rev-vdW-DF2 run on dimolybdenum nitride (Pnnm) (remark: doubtful: it includes the strain energy of another functional's geometry) finished: energy of formation = -0.40 eV per atom [measured: Mo2N (phase not stated): formation enthalpy = -19.5 kcal/mol (298.15 K, combustion calorimetry)]
LDA run on ZnMnP (P4/nmm) (remark: doubtful: it includes the strain energy of another functional's geometry) finished: energy of formation = -0.28 eV per atom
r2SCAN+D3(BJ) run on Lu3ScC2F4 (Cm) finished: energy of formation = -2.67 eV per atom
PET-OMat-S (machine-learned potential) run on Nb2Ga (I4/mmm) finished: energy of formation = -0.21 eV per atom
PBEsol run on LiCu6In (P-6m2) finished: energy of formation = 0.00 eV per atom
PET-OMAD-S (machine-learned potential) run on KBaSb (P6_3/mmc) finished: energy of formation = -0.82 eV per atom
r2SCAN run on ordered Mg0.5Hg0.5S (R-3m) finished: energy of formation = -0.91 eV per atom
LDA run on NaAgSe (P6_3/mmc) (remark: doubtful: it includes the strain energy of another functional's geometry) finished: energy of formation = -0.53 eV per atom
LDA run on scheelite LuNbO4 (I41/a) (remark: doubtful: it includes the strain energy of another functional's geometry) finished: energy of formation = -3.44 eV per atom
r2SCAN run on stannite-type Zn2CuInS4 finished: energy of formation = -0.82 eV per atom
LDA run on ordered MgTe0.25Se0.75 (P-43m) finished: energy of formation = -1.12 eV per atom
PBEsol run on Ti2Co3Al (R-3m) finished: energy of formation = -0.43 eV per atom
PBEsol run on Ta4Nb2Mo3W3 (I4/mmm) finished: energy of formation = -0.13 eV per atom
PBEsol run on La3Y3Zn3AlSn2 (Imm2) finished: energy of formation = -0.49 eV per atom
LDA run on RuIn3 (P4_2/mnm) (remark: doubtful: it includes the strain energy of another functional's geometry) finished: energy of formation = -0.15 eV per atom
PET-OMat-S (machine-learned potential) run on WPt4 (I4/m) finished: energy of formation = -0.30 eV per atom
LDA run on KSr2O6I (R-3) finished: energy of formation = -2.18 eV per atom
HSE06 run on Nb2V4N3 (C2) finished: energy of formation = -1.01 eV per atom
r2SCAN run on Ag2MgI4 (P-42m) finished: energy of formation = -0.82 eV per atom
PET-MAD-S 1.6 (machine-learned potential) run on Ag2ZnHfTe4 (I-42m) finished: energy of formation = -0.43 eV per atom
PET-OMat-S (machine-learned potential) run on InB3AsPSb2 (P1) finished: energy of formation = 0.28 eV per atom
HSE06 run on Rb2KPdCl6 (I4/m) finished: energy of formation = -1.42 eV per atom
r2SCAN run on Pb2MgS2Se (P-3m1) finished: energy of formation = -0.94 eV per atom
r2SCAN run on LaAuGa2Al4 (P4/mmm) finished: energy of formation = -0.55 eV per atom
SCAN run on W3Rh (Pm-3m) finished: energy of formation = 0.15 eV per atom
PBEsol run on Y3PdAg2 (P-3m1) finished: energy of formation = -0.51 eV per atom
PBEsol run on Cu2InGaSe2Te2 (C2) finished: energy of formation = -0.31 eV per atom
HSE06 run on Sc3Ga (I4/mmm) finished: energy of formation = -0.33 eV per atom
MACE-MPA-0 (machine-learned potential) run on BaCa8P6 (R-3) finished: energy of formation = -1.12 eV per atom
PBEsol run on Ca2MnTeO6 (Fm-3m) (remark: not the ground state) finished: energy of formation = -1.96 eV per atom
PBEsol run on NiAgCu2 (P2/m) finished: energy of formation = 0.15 eV per atom
PBEsol run on Mg2Cd2S3Se (P3m1) finished: energy of formation = -1.00 eV per atom